Simulation summary

CdS4Tb2 (Pnma), (010) slab, differently terminated by DFT (r2SCAN) (remark: may be polar) → surface formation energy 0.89 J/m²
Al3Cu (P4/mmm) by DFT (r2SCAN) → incompressibility 107 GPa
AgBiMnTeO6 (P21), (10-2) surface by DFT (r2SCAN) → surface formation energy 0.46 J/m²
Pd3RhSi2 (P-62m) by DFT (r2SCAN) → incompressibility 199 GPa
Y3Zn4Si4 (Immm) by DFT (r2SCAN) → magnetization M 0.00 μ_B/atom
Na2SnTe4Zr (P2/c) by DD-r2SCANH with spin-orbit coupling → DD-r²SCANH E_g(min. direct) − E_g(fundamental) 0.13 eV
AlGdO4Sr (Cmcm) by DFT (r2SCAN) → incompressibility 163 GPa
Al14Sb17 (R3m) by r2SCAN+rVV10 → magnetization M 0.00 μ_B/atom
Fe3Ni5Si (P4/mmm) by DFT (r2SCAN) → incompressibility 190 GPa
CuInSSe2Zr (Cmcm), elements: metals by r2SCAN+rVV10 → formation energy of the most stable exchange antisite pair 2.07 eV
Ge (I-43m) by hybrid DFT (HSE06) → calculated minimum direct band gap 1.70 eV
AgGaSSe (Cc) by hybrid DFT (HSE06) → average volume per atom 23.4 Å³/atom
zinc silicon diarsenide (P-42c) by DFT (r2SCAN) → average volume per atom 21.4 Å³/atom
Al5Ga3O12 (Cm) by DFT (r2SCAN) → E_f -2.84 eV per atom
CaCo2Si2 (P4/nmm) by DFT (r2SCAN) → √⟨v_F²⟩ 3.76 10⁵ m/s, ω_p (E ∥ a) 4.33 eV, b-axis plasma frequency 4.33 eV, Drude plasma frequency for E ∥ c 2.33 eV
Ba2ZnNiO5 (P-62m) by r2SCAN+U (remark: the crystal is unstable) → decomposition energy per O2 released 0.95 eV per molecule